Calculated properties

PBEsol ΔSCF on r2SCAN geometries gives a vacancy of S in 2H-MoS2 in P63/mmc (2H polytype, at the measured lattice, charge 0, atom: Mo with 5 S at 2.36 to 2.39 Å, 2.4 Å from the defect) (remark: such values missed their lab check, which had only other elements; less sure, as charge may have moved towards the hole) an EB(Mo 3d) − EB(Mo 3d, perfect crystal) of -0.14 eV.